With r2SCAN + T-matrix and Boltzmann transport, we obtain for Y at the Ga position in zinc-blende gallium antimonide in F-43m (charge q = 0, off-site relaxation of Y, quasi-interstitial beside the vacant site) (remark: this method missed its lab check) a lattice heat conductivity for 1 × 10¹⁷ defects per cubic centimetre at 300 K of 35.9 W/mK, a phonon thermal conductivity at 300 K and a defect density of 1 × 10¹⁸ cm⁻³ of 33.5 W/mK, a lattice thermal conductivity at 300 K for a defect concentration of 1 × 10¹⁹ cm⁻³ of 23.7 W/mK, a phonon thermal conductivity at 300 K and a defect density of 1 × 10²⁰ cm⁻³ of 10.8 W/mK and a 300 K lattice thermal conductivity at a defect density of 1E21 cm-3 of 4.09 W/mK.

Calculations on the reaction Ru(CH2CHCHCH2)(PhEt)* → Ru(CH2CHCHCH2)* + PhEt* on Ru(0001) precovered with 7.5 O per nm² (1.59 nm² cell, PhEt: ethylbenzene) with optB88-vdW//rev-vdW-DF2 (remark: the same calculation in rev-vdW-DF2 missed its lab check on clean surfaces' barriers; an adsorbate's ring lies on the surface, and has nearly left its metal; an adsorbed state may be short-lived; the saddle is mainly another motion than the bond's breaking) yield an activation energy (Ea) relative to the adsorbed reactant state of 0.07 eV.

Calculations on P on C's site next to Ti on Si's site in 4H-SiC in P63mc (on the quasi-cubic site of C and the quasi-cubic site of Si, net spin 0 μB at charge +1 and 1 μB at charge 0) with DD-r2SCAN + one-dimensional multiphonon theory with HSE06 coupling (remark: from an extrapolated curve; depends on where the coupling is taken; such values missed their lab check badly, and real capture can be far faster) yield a σn(T = 300 K) for direct multiphonon capture of an electron at a defect of charge +1 of 1.2e-15 cm².

Calculations on an O atom (bonded to 4 In; 2.48 Å from the defect) at an O vacancy holding one H (charge -1; as H on metal; the missing O was bonded to 3 In; nearest metals In at 1.7 Å, In at 1.9 Å, In at 2.2 Å, In at 3.3 Å and In at 3.7 Å) in amorphous-phase In₂O₃ with r²SCAN (remark: not checked against measurements; a learned potential made the glass; the structure isn't a minimum in HSE06; it may ionize in a larger cell; metals trap two of the electrons, and in HSE06 such forms are almost never as stable as charge +1; without the cell's charged background, about 0.2 eV higher per unit of positive charge; with the core hole its sign may differ) yield an initial-state O 1s core-level shift (CLS) from the mean O binding energy in the defect-free film of -0.24 eV and a defect-induced initial-state shift in the O 1s binding energy of the same atom of -0.22 eV.

Calculations on antipolar orthorhombic (Pbca) Hf0.5Zr0.5O2 with Mg on 6.25% of the cation sites and compensating vacancies on 3.12% of the O sites (clamped to the polar phase's (001) plane at 0% biaxial strain, in its own lowest orientation, one quasi-random Hf15Zr15Mg2O62 cell) with r2SCAN+rVV10 (remark: not checked against measurements) yield a pseudocubic lattice parameter, shortest axis of 5.045 Å, an intermediate edge length of the pseudocubic cell of 5.073 Å and a pseudocubic long-axis length of 5.220 Å.

Calculations on one impact of a neutral 50 eV Ar atom on low-cristobalite SiO₂(101) carrying 4.9 non-geminal silanols per nm², with 2.5 HF per nm² added (impinging along the normal, aimed 0.1 Å from the highest Si, with the line 0.65 Å from an F atom 0.4 Å over the top and 0.10 Å from an Si atom 1.1 Å under the top, surface at 0 K, at maximum projectile force) with r²SCAN (remark: not checked against measurements; one trajectory, not a mean) yield a system potential energy measured from that of the unperturbed target and the free projectile of 14.98 eV.

Calculations on the O atom (of those within 4 Å) whose 1s level changes most at an O vacancy (charge 0) in a-Ga-Zn-O (cation ratio Ga:Zn = 5:1) with LAK with a full core hole on r2SCAN geometries (remark: such values missed their lab check; a learned potential made the glass; some sites include a lasting rearrangement of the glass) yield a normalized first moment of the O K-edge absorption spectrum over 528–548 eV (1 eV broadening, calibrated to the measured ZnO peak, 3-site average for O bound to 2 Ga) of 538.42 eV, a spectral centroid Ec of the O K-edge absorption over 528–548 eV at 1 eV broadening, calibrated using the measured ZnO peak and averaged over the 14 sites with 2 Ga + 1 Zn coordination of 538.67 eV, a normalized first moment of the O K-edge absorption spectrum over 528–548 eV (1 eV broadening, calibrated to the measured ZnO peak, 7-site average for O bound to 3 Ga) of 538.74 eV, a spectral centroid Ec of the O K-edge absorption over 528–548 eV at 1 eV broadening, calibrated using the measured ZnO peak and averaged over the 3 sites with 3 Ga + 1 Zn coordination of 538.88 eV, an O K-edge onset shift relative to the same atom without the defect, averaged over 32 sites of -0.39 eV and an O K-edge absorption onset shift relative to the same atom without the defect, minimum over 32 sites of -1.48 eV.

With harmonic transition-state theory on rev-vdW-DF2, we obtain for the reaction Sc(MeCp)3* → Sc(cyclo[C(CH2)CHCHCHCH])(MeCp)2* + H* on Al/Sc-terminated Al3Sc(111) precovered with 2.5 CH3CH(CH2)CH3 per nm² (surface cell area 2.03 nm²) (remark: this method missed its lab check on clean surfaces' barriers; the surface itself rearranges; the layer rearranges into a higher form than its reference, and a lower one may exist; may be too fast, as any rise to the separated fragments isn't counted) a log10 of the rate constant of the forward reaction in s⁻¹ at 200 °C of 0.7, a log10 of the rate constant of the forward reaction in s⁻¹ at 300 °C of 2.8 and a log10 of the rate constant of the forward reaction in s⁻¹ at 400 °C of 4.3.

Calculations on Pd on Ga's site in CuAu-I ordered InGaAs2 in P-4m2 (an ordered alloy, in its lowest form at each charge) with DD-r2SCAN (remark: the spin is unsure; not checked against measurements) yield a lowest diagonal component of the elastic dipole tensor in its principal axes, for charge state -1 and a Fermi level at the valence band edge (positive if it swells the crystal) of -6.0 eV, an intermediate principal component of the defect elastic dipole in charge state -1, Fermi energy at the valence-band maximum, positive for a defect that expands the host of 1.3 eV and a largest elastic dipole eigenvalue at charge -1, Fermi energy at the valence-band maximum (positive if the lattice expands) of 1.3 eV.

With HSE06, we obtain for Zn on Si's site in Si2CN4 in Aea2 (remark: this charge state isn't settled) a nearest-neighbor Zn-N distance (charge state +4) of 1.83 Å, an off-centre displacement of the Zn atom at charge +4 of 1.72 Å, a nearest-neighbor Zn-N distance (charge state +3) of 1.85 Å, an off-centre displacement of the Zn atom at charge +3 of 1.69 Å, a nearest-neighbor Zn-N distance (charge state +2) of 1.84 Å and an off-centre displacement of the Zn atom at charge +2 of 1.57 Å.

With r2SCAN on r2SCAN+rVV10 geometries, we obtain for Fe in place of Zn at the 180° domain wall on (21-30) in wurtzite ZnO (an IDB* with a kink every 2½ cells, whose step moves those kinks, charge +1, one defect per 89 Å² of wall) (remark: not checked against measurements) a domain-wall motion barrier without the defect, for the same wall area of 0.486 eV.

With rev-vdW-DF2//r2SCAN+rVV10, we obtain for the reaction O-H* + Ti(OEt)4 → O-Ti(OEt)3* + EtOH (first ligand exchange) on (0001) surface of α-Al₂O₃, hydroxylated with 15.3 bridging OH per nm² (1.37 nm² supercell) (remark: r2SCAN+rVV10 missed its lab check on barriers) a transition-state energy above the adsorbed reactants of 0.36 eV, a transition-state energy relative to the separated reactants of -1.09 eV, a reverse barrier from the adsorbed products of 0.55 eV and an overall energy barrier including desorption (largest rise from any state to a subsequent one) of 0.83 eV.

Calculations on a surface Ta atom (bonded to H and 3 N, and to S of the adsorbate; level with the adsorbate-free surface's top heavy atom) beside reacted EtSH (split into C2H5 (on Ta), S (on Ta) and H (on Ta)) on bare θ-TaN(0001), ending in Ta (coverage 1.12 per nm²) with PBEsol ΔSCF on r2SCAN+rVV10 geometries (remark: its lab check passed, but had no case like this; the surface is metastable, as it has a lower form; its calibration, in a metal, may not carry over; other products may be lower) yield a Ta 4f7/2 core-level binding energy relative to EF (calibrated against one experimental peak) of 22.79 eV.

With RPBE on r2SCAN geometries, we obtain for La on Ta's site in amorphous TaB2 (mean over sites) (remark: not checked against measurements; a learned potential made the glass; other atoms move most in some hops; only 2 sites gave a value; sites were chosen for an easy hop of the host's atom) an Em into a neighbouring V_Ta of 0.97 eV.

Calculations on an O atom (bonded to 2 Ga and 1 Zn at 1.80 to 1.96 Å) in a-Ga-Zn-O (cation ratio Ga:Zn = 2:1) (no defects, quench #7) with r²SCAN (remark: such values missed their lab check; a learned potential made the glass) yield a ¹⁷O quadrupolar coupling constant C_Q of 4.22 MHz and a quadrupolar asymmetry parameter ηQ of 0.85.

With HSE06 on r2SCAN+rVV10 geometries, we obtain for a MgO/ZnO superlattice (rock salt, (110) orientation) (3/1 cation-layer stacking, stress-free) (remark: not checked against measurements) an energy with respect to 0.75 rock-salt MgO + 0.25 wurtzite ZnO of 61.9 meV per formula unit.

Calculations on H interstitial defect in the vicinity of the orthorhombic HfO₂(100)/a-SiO₂ interface (distance to interface 1 = 0.7 Å, in a-SiO₂, CN(O) = 1 at q = +1, CN(Si) = 1 at q = -1) with TASK (remark: one site in one model; the same calculation in HSE06 missed its lab check) yield an E(+1/-1) − Ev, orthorhombic HfO₂ of 3.45 eV.

Calculations on the band of the C-H stretch of CH3 bonded to C (one mode per cell) at the reacting site after the step Hf(NEtMe)4 → Hf(NEtMe)3* + NEtMe* on Ge(100)-p(2×2) (clean, buckled dimers) (cell area 1.3 nm²) with rev-vdW-DF2 (remark: the product may have lower forms) yield a d_avg of the bonds involved in the stretching mode of 1.103 Å.

Calculations on randomly placed I atoms on Ir sites in Ir in Fm-3m (2.9 per 100 lattice sites) with r2SCAN on PBEsol geometries yield a density of states at the Fermi level of 0.87 states/(eV atom).

With HSE06 on r2SCAN+rVV10 geometries, we obtain for wurtzite Al₀.₇₅Sc₀.₂₅N alloyed with Zn and Zr at 8.33% and 8.33% of the cation sites, respectively (zero stress, one Al₂₈Sc₁₂Zr₄Zn₄N₄₈ SQS supercell, best unconstrained minimum-energy path found for switching 48 f.u.) (remark: not checked against measurements) an energy barrier for polarization reversal of 67.1 meV per formula unit.

With DD-PBE0 on HSE06 geometries, we obtain for a H–Sc defect pair (Hᵢ–Sc(Zr)) in monoclinic zirconia (charge -1, spin 1/2, about C1 symmetry, nucleus: Zr with 7 O at 2.09 to 2.26 Å, 3.35 Å from the atom with the most spin) (remark: hardly checked against measurements for such a metal; this charge is never the stable one; much of the isotropic part may be the PAW potential's error; the isotropic part is numerically unsure by about 3 MHz; the orbital term is left out, and may be large; the isotropic part lacks core polarization) a ⁹¹Zr isotropic hyperfine coupling constant of 27.5 MHz.

Calculations on a surface Ti atom (bonded to 5 O, and to O of the adsorbate; 0.8 Å below the adsorbate-free surface's top heavy atom) beside intact adsorbed O3 on bare anatase TiO2(101) (coverage 0.86 per nm²) with r2SCAN ΔSCF on r2SCAN+rVV10 geometries (remark: less sure for a transition metal in a compound) yield a XPS chemical shift of Ti 2p3/2 from the substrate component of -0.04 eV, an initial-state term of ΔEB(Ti 2p3/2) relative to the substrate line of -0.25 eV and a ΔBE_final(Ti 2p3/2) vs. substrate peak of 0.21 eV.

With rev-vdW-DF2, we obtain for Ru(acac)2(CO)2 adsorbed on Al-terminated RuAl(100) precovered with 4.3 C2H5 per nm² (1.61 nm² cell, acac: acetylacetonate) (remark: this method missed its lab check on clean surfaces) an adsorption energy, with more negative values meaning stronger binding of -1.62 eV.

Calculations on an O atom (bonded to 3 Hf at 2.03 to 2.29 Å; 2.4 Å from the defect's centre; 3.2 Å into the amorphous HfO2 from the SiO2/HfO2 interface nearest the channel's upper face) at an O vacancy (charge 0; 2.9 Å into the amorphous HfO2 from the SiO2/HfO2 interface nearest the channel's upper face) in a stack of HfO₂/SiO₂ on a (110)-oriented silicon substrate with HSE06 ΔSCF (remark: atoms' shifts narrowly missed their lab check; one small model of the interface; includes this model's interface dipole; not converged with the cell's size) yield an O 1s binding energy shift with respect to the average peak position within the amorphous SiO₂ on top of the channel without the defect of -1.66 eV.